First-principles data

We ran PET-OMat-S (machine-learned potential) on HgZn3Se3Te in P3m1 and found that its lowest optical-branch frequency at the BZ center (negative for an imaginary mode) is 22.85 cm-1.

When Rb2AuCuTe2 in P-6m2 is calculated with GGA-PBEsol, the lowest optical-branch frequency at the BZ center (negative for an imaginary mode) is 32.98 cm-1.

When Lu2BiTe in R-3m is calculated with SevenNet-l3i5 (machine-learned potential), the lowest optical-branch frequency at the BZ center (negative for an imaginary mode) is 62.96 cm-1.

We ran HSE on Li3YSc2S3Te3 in P31m ((10-10) biaxial strain, ε = +0.8%) and found that its lowest optical-branch frequency at the BZ center (negative for an imaginary mode) is 67.61 cm-1.

We ran GGA-PBEsol on SrYCuS3 in Cmcm and found that its lowest optical-branch frequency at the BZ center (negative for an imaginary mode) is 59.84 cm-1.

We ran PET-MAD-S 1.6+D3(BJ) (machine-learned potential) on white P in P-1 (at 1 GPa) and found that its lowest optical-branch frequency at the BZ center (negative for an imaginary mode) is 22.91 cm-1.

We ran r²SCAN on Hf2ZrRh in P4/mmm (+1.6% strain applied along the [110] axis) and found that its lowest optical-branch frequency at the BZ center (negative for an imaginary mode) is 74.10 cm-1.

When Pt6CdAg3 in Pm is calculated with GGA-PBEsol, the lowest optical-branch frequency at the BZ center (negative for an imaginary mode) is 37.16 cm-1.

We ran SevenNet-0 (machine-learned potential) on Sc2Ag3 in I4/mmm and found that its lowest optical-branch frequency at the BZ center (negative for an imaginary mode) is 66.23 cm-1.

When Ti4N5 in I4/m is calculated with PET-OMat-S (machine-learned potential), the lowest optical-branch frequency at the BZ center (negative for an imaginary mode) is 101.1 cm-1.

When Li8Al in I4/mmm is calculated with r²SCAN, the lowest optical-branch frequency at the BZ center (negative for an imaginary mode) is 185.5 cm-1.

When hexagonal Al4SiC4 is calculated with HSE, the lowest optical-branch frequency at the BZ center (negative for an imaginary mode) is 84.54 cm-1.

We ran PET-OMAD-S (machine-learned potential) on In2Ga3N5 in R3m and found that its lowest optical-branch frequency at the BZ center (negative for an imaginary mode) is 57.63 cm-1, its lattice thermal conductivity at 300 K, averaged over x, y and z is 49.72 W/m·K, its lattice contribution to the thermal conductivity normal to the c axis at 300 K is 60.52 W/m·K and its directionally averaged lattice thermal conductivity at 300 K without isotope scattering is 52.60 W/m·K.

We ran r²SCAN on CaZn3SeTe3 in R3m ((0001) biaxial strain, ε = -1.6%) and found that its lowest optical-branch frequency at the BZ center (negative for an imaginary mode) is 18.79 cm-1, its average high-frequency dielectric constant is 6.535 and its n_avg (long-wavelength limit, mean over directions) is 2.557.

When Mo2Ag2Cu in I4mm (at 8 GPa) is calculated with GGA-PBEsol, the lowest optical-branch frequency at the BZ center (negative for an imaginary mode) is 90.19 cm-1.

We ran PET-OMAD-S (machine-learned potential) on MgZnAl in P-62m and found that its lowest optical-branch frequency at the BZ center (negative for an imaginary mode) is 109.7 cm-1.